HZO [I41md], evaluated at temperature T = 300 K | r2SCAN | cubic forces at classical thermal displacements percent of harmonic 14 | four phonon percent of heat carrying phonons scattering 6 | tunnelling percent of conductivity 4